DFT results

HSE06 run on Mg2ZnN2 [I4/mmm], interstitial Mg (remark: further charges may be stable) finished: E(2+/1+) - E_VBM = 1.18 eV, E_CBM - E(2+/1+) = 0.15 eV, E(1+/0) - E_VBM = 1.29 eV, E_CBM - E(1+/0) = 0.04 eV
HSE06 run on β-MgSO₄, Cu interstitial (Cuᵢ) (remark: further charges may be stable) finished: E(2+/1+) - E_VBM = 1.91 eV, E_CBM - E(2+/1+) = 5.93 eV, E(1+/1-) - E_VBM = 5.98 eV, E_CBM - E(1+/1-) = 1.86 eV
r²SCAN with HSE06 band edges run on Cu₂ZnGeSe₂S₂ [Pmn2₁, no. 31], substitutional Mg impurity at the Cu site (Mg_Cu) (remark: further charges may be stable) finished: E(1+/0) - E_VBM = 1.44 eV, E_CBM - E(1+/0) = 0.02 eV
DD-RSH-CAM run on MgAl2S4 [R-3m], Mg on Al's site (remark: further charges may be stable) finished: E(1+/0) - E_VBM = 0.43 eV, E_CBM - E(1+/0) = 3.31 eV, E(0/1-) - E_VBM = 0.83 eV, E_CBM - E(0/1-) = 2.92 eV
r²SCAN with HSE06 band edges run on zinc-blende ZnO, substitutional Al impurity at the Zn site (Al_Zn) (remark: further charges may be stable) finished: E(1+/0) - E_VBM = 2.37 eV, E_CBM - E(1+/0) = 0.03 eV [expt.: ZnO (P63mc): defect level below the conduction band = 53 meV (for Al, donor, two-electron satellite photoluminescence); ZnO (wurtzite, P63mc): defect level below the conduction band = 51.6 meV (for Al, donor, Zn site, liquid-helium temperature)]
HSE06 run on wurtzite AlN [P6₃mc, no. 186], Ga-Y pair (Ga_Al–Y_Al) finished: E(1+/0) - E_VBM = 0.14 eV, E_CBM - E(1+/0) = 5.46 eV
r²SCAN with HSE06 band edges run on CaGa₂O₄ [Pna2₁, no. 33], substitutional La impurity at the Ca site (La_Ca), site 4a at 0.11 0.0 0 finished: E(1+/0) - E_VBM = 4.83 eV, E_CBM - E(1+/0) = 0.04 eV
DD-RSH-CAM run on GeSiS₃ [P2₁/c, no. 14], H interstitial (Hᵢ) finished: E(1+/1-) - E_VBM = 1.72 eV, E_CBM - E(1+/1-) = 1.55 eV
r2SCAN run on diamond cubic Si, C-P pair (C_Si–P_Si) finished: E(1+/0) - E_VBM = 0.27 eV, E(0/1-) - E_VBM = 0.62 eV
r²SCAN with HSE06 band edges run on Cd₂P₆O₁₇ [P2₁/c, no. 14], H interstitial (Hᵢ) (remark: By its imaginary polar vibration the perfect crystal would distort at 0 K, and these numbers are for the undistorted form) finished: E(1+/1-) - E_VBM = 3.98 eV, E_CBM - E(1+/1-) = 2.47 eV
PBE0 run on monoclinic HfO₂ [P2₁/c, no. 14], F-Y pair (F_O–Y_Hf) (remark: at or just beyond a band edge in HSE06) finished: E(1-/2-) - E_VBM = 6.19 eV, E_CBM - E(1-/2-) = 0.26 eV
HSE06 run on xenotime TbPO₄, substitutional S impurity at the O site (S_O) (remark: 4f levels left out) finished: E(2+/0) - E_VBM = 1.61 eV, E_CBM - E(2+/0) = 6.27 eV, E(0/2-) - E_VBM = 6.26 eV, E_CBM - E(0/2-) = 1.62 eV
HSE06 run on wurtzite GaN, Al-Be pair (Al_Ga–Be_Ga) finished: E(0/1-) - E_VBM = 0.43 eV, E_CBM - E(0/1-) = 2.77 eV
HSE06 run on normal spinel MgAl₂O₄, O vacancy (V_O) (remark: further charges may be stable) finished: E(2+/1+) - E_VBM = 3.45 eV, E_CBM - E(2+/1+) = 3.72 eV, E(1+/0) - E_VBM = 4.08 eV, E_CBM - E(1+/0) = 3.10 eV
r²SCAN with HSE06 band edges run on CdGeN2 [Pna21], Fe on Ge's site (remark: further charges may be stable) finished: E(2+/1+) - E_VBM = 0.85 eV, E_CBM - E(2+/1+) = 1.42 eV, E(1+/0) - E_VBM = 1.27 eV, E_CBM - E(1+/0) = 0.99 eV, E(0/1-) - E_VBM = 1.66 eV, E_CBM - E(0/1-) = 0.60 eV
HSE06 run on NdBi₂O₄I [P4/mmm, no. 123], I antisite on the O site (I_O) (remark: 4f levels left out) finished: E(1+/0) - E_VBM = 2.04 eV, E_CBM - E(1+/0) = 0.00 eV